Computed values

TASK run on H_i near the Si3N4/GaN interfaces (polar faces of GaN), 3.7 Å into the GaN from interface 1, the Ga face, (0001), of GaN against Si3N4, bonded to 1 N at charge +1, bonded to 2 Ga at charge -1 (remark: one site in one model; a metastable level in HSE06; the H stays a proton, with its electrons on the stack's own atoms; the same calculation in HSE06 missed its lab check) finished: ε(+1/0) − E_VBM, GaN = 2.97 eV
DFT-HSE06 run on V_GaH_2 complex near the Al2O3/GaN(0001) interface, 0.8 Å into the GaN from interface 1, the Ga face, (0001), of GaN against Al2O3 (remark: one site in one model; a metastable level; includes a wider rearrangement of the stack; a broken-symmetry spin state; this method missed its lab check) finished: ε(+2/+1) − E_VBM, GaN = 1.51 eV
TASK run on H_i near the SiO2/GaN interfaces (polar faces of GaN), 1.5 Å into the amorphous SiO2 from interface 1, the Ga face, (0001), of GaN against SiO2, bonded to 1 O at charge +1, bonded to 1 Ga at charge -1 (remark: one site in one model; the same calculation in HSE06 missed its lab check) finished: ε(+1/-1) − E_VBM, GaN = 1.86 eV
DFT-r2SCAN run on an N vacancy with added 2 H near the interface of Al2SiO5 on GaN(0001), 1.5 Å into the GaN from interface 1, the Ga face, (0001), of GaN against Al2SiO5 (remark: one site in one model; one charge is only metastable; its depth differs with its charge; the same calculation in HSE06 missed its lab check) finished: ε(+1/0) − E_VBM, GaN = 2.53 eV, ε(+1/-1) − E_VBM, GaN = 2.62 eV, ε(0/-1) − E_VBM, GaN = 2.71 eV